Formula, Symmetry, Case, Functional, Remark, Result
substitutional nitrogen impurity (N_O) in an amorphous oxide of In and Zn in the atomic ratio 5:1, -, "defect of charge 0, N–Zn, N–In and N–In bonds 1.93, 2.15 and 2.21 Å long, respectively", DFT (r2SCAN), a learned potential made the glass, AIM charge q(N) of that atom -1.12 e
chlorinated m-HfO2(-111) with Cl coverages of 2.3 nm⁻² terminal and 6.9 nm⁻² bridging, -, "etch step *HfCl2 + HCl(g) → *HfCl2-Cl + H (on 1 O) (HCl splitting its H-Cl bond), at a site where one Hf atom starts bonded to O at 1.98, O at 2.03, O at 2.06, O at 2.17, O at 2.31, Cl at 2.42, Cl at 2.73 Å, 1.31 nm² cell", RPBE//r²SCAN+rVV10, not checked against measurements; includes the strain of a crowded layer, "forward activation barrier starting from the adsorbed reactant 2.97 eV; transition-state energy relative to the separated reactants 3.01 eV; activation energy of the reverse reaction 0.12 eV; effective barrier, defined as the largest rise from any state to a later state 3.01 eV"
cubic Y2O3, Ia-3, "O vacancy, spin state with total moment 1 μB for defect charge +1 and 0 μB for defect charge 0", hybrid DFT (HSE06), the host also self-traps holes; such energies were too low in their lab check, classical (Franck-Condon) emission energy for radiative hole capture at charge 0 3.40 eV; vertical optical transition energy for hole ionization at q = +1 4.94 eV
gaseous WPhF5, -, name: pentafluoro(phenyl)tungsten, ωB97M-V//ωB97X-D3(BJ), not checked against measurements, ionisation energy (vertical) 9.70 eV; AIE (cation rearranges) 9.04 eV; EA (vertical) 2.74 eV; AEA 3.24 eV; anion VDE 3.74 eV
reaction Ru(Me-amd)2(CO)2(g) + 1/3 Si3H8(g) → RuSi(s) + 2 CH3NCCH2(g) + 2 HCN(g) + 2 CO(g) + 13/3 H2(g), -, "Me-amd: N,N'-dimethylacetamidinate", CCSD(T) with measured sublimation enthalpies and rev-vdW-DF2's formation energy of the solid, -, enthalpy of reaction at 298 K 5.51 eV
gas-phase reaction [MoH5]2 → 2 MoH5, -, -, a collision-limit estimate on PBE0-D3(BJ), not checked against measurements, "log10(k∞,max/s⁻¹) at 200 °C -14.6; log10(k∞,max/s⁻¹) at 300 °C -8.7; log10(k∞,max/s⁻¹) at 400 °C -4.6"
"monoclinic β polymorph of Ga2O3 (C2/m) with O-site S doping (site fraction 5.56%, dopant density 3.2×10²¹/cm³)", -, "periodic array of neutral dopants, site beside 3 Ga (1 of them tetrahedral), at the undoped r2SCAN lattice, no spin-orbit coupling", LAK on r²SCAN geometries, not checked against measurements; the valence band edge is ill-defined, computed mean energy of the S p level in the gap (above the valence band edge) 0.40 eV; computed bottom of the S p level in the gap (above the valence band edge) 0.04 eV; computed top of the S p level in the gap (above the valence band edge) 0.64 eV; occupancy f of the S-p gap level 100 %; share on S of the S p level in the gap 32 %
sinoite (Si2N2O), -, "N vacancy, -2 charge state, S = 1/2, symmetry close to C1", hybrid DFT (HSE06), -, spin population summed over all N atoms 0.21 electrons; spin population summed over all O atoms 0.11 electrons; spin population summed over all Si atoms 0.68 electrons
surface reaction MoOF4_ads → MoOF3_ads + F_ads on single-crystal Mo(110), -, -, optB88-vdW//rev-vdW-DF2, the same calculation in rev-vdW-DF2 missed its lab check; it probably has a faster way to split, "forward barrier E_a,fwd, referenced to the adsorbed reactant 0.17 eV; transition-state level on the energy profile, with the gas-phase reactant as zero -3.53 eV"
W in place of one Cu atom in the top plane of the Cu(111) surface, -, -, BEEF-vdW on rescaled rev-vdW-DF2 geometries, the same calculation in rev-vdW-DF2 missed its lab check on pure metals, E_f(W_Cu) with respect to solid W and Cu 2.93 eV; E_segr from a like site at 4.1 Å depth to this site (negative if exothermic) 0.69 eV
glassy InGaZnO4, -, "O atom (bonded to 2 In and 2 Ga at 1.91 to 2.24 Å), sample 2, generated by quenching, no defect introduced", r²SCAN with semicore states, such values missed their lab check; a learned potential made the glass, ¹⁷O quadrupole coupling constant (C_Q) 2.03 MHz
4H-SiC, P63mc, "V on C's site, 4H polytype, quasi-cubic (k) C site, charge +3, V relaxed off the site, like an interstitial beside a vacancy, no free-carrier scattering, 1e20 defects/cm³, averaged over directions", PBEsol (partly with r²SCAN force constants) + T-matrix and Boltzmann transport, "the same calculation in r2SCAN missed its lab check on dopants that give free carriers; the defect's scattering is probably a little low; from a small supercell, whose images affect the defect strongly", lattice thermal conductivity at room temperature with defect scattering from force-constant changes only 140 W/mK